{"formula": "cadmium lead selenide CdPbSe2", "sg": "P3m1, no. 156", "case": "in the CdHgSe2 lattice", "xc": "optB88-vdW", "density of states within about 0.2 eV of the Fermi energy [states/eV per atom]": 0.025}
{"formula": "lead tin selenide Pb4Sn3Se7", "sg": "R-3m, no. 166", "xc": "MACE-MPA-0 (machine-learned potential)", "modulus of rigidity (Hill average) [GPa]": 20.85, "E_VRH [GPa]": 54.16, "single-crystal elastic constant C11 [GPa]": 72.06, "single-crystal elastic constant C12 [GPa]": 26.64, "single-crystal elastic constant C13 [GPa]": 36.62, "single-crystal elastic constant C33 [GPa]": 60.16}